{"formula": "InY5Se4", "sg": "I4/m, no. 87", "case": "(110) surface, 12.9 Å thick", "xc": "GGA-PBEsol", "work function [eV]": 2.68}
{"formula": "Cu3AgCo3", "sg": "R3m, no. 160", "case": "(11-20) surface, 5.1 Å thick", "xc": "r²SCAN", "work function [eV]": 4.37}
{"formula": "Nb2Ti3C5", "sg": "C2/m", "case": "(100) surface, 8.9 Å film", "xc": "r2SCAN+SOC", "work function [eV]": 3.91}
{"formula": "V2PtTe6", "case": "Vac_{Te}^{0} defect (next to 1 Pt and 2 V) in a sheet, 27-atom simulation cell", "xc": "r²SCAN", "work function [eV]": 4.92}
{"formula": "Al3PtCo2Zr3", "sg": "P-62m, no. 189", "case": "(10-10) surface, 6.0 Å thick", "xc": "GGA-PBEsol", "work function [eV]": 3.62}
{"formula": "PdGa", "sg": "P213", "case": "(001) surface, 9.8 Å film", "xc": "GGA-PBEsol", "work function [eV]": 4.52}
{"formula": "Ni2Sc3Mg", "sg": "P4/mmm, no. 123", "case": "(101) surface, 9.1 Å thick", "xc": "DFT-LDA", "work function [eV]": 3.84}
{"formula": "HfCrS2Te2", "sg": "P2/m", "case": "sheet, 1 layer", "xc": "rev-vdW-DF2", "work function [eV]": 5.42}